Cl6 K1 Na1 Sn2 (R3, rhombohedral), neutral K_Sn (6-fold site), 30-atom cell, from the pure elements; HSE (remark: doubtful: it includes the strain energy of another functional's geometry); formation energy E_f -1.50 eV
Cd4 Mg1 S8 Zn3 (Cm, monoclinic); SG4; calculated largest gap near EF 1.467 eV; calculated highest occupied to lowest unoccupied eigenvalue gap 1.467 eV
Ru1 Sb3 Zr5 (P6₃/mcm, hexagonal), Ge_Sb, 1 in 12; GGA-PBEsol; N(E) within ~0.4 eV of EF 0.707 states/eV per atom
HfTi3C2As2 (P3m1), Sc substituting for Ti (site 1 of 3), 1 in 12; SOGGA11; N(E) within ~0.4 eV of EF 0.560 states/eV per atom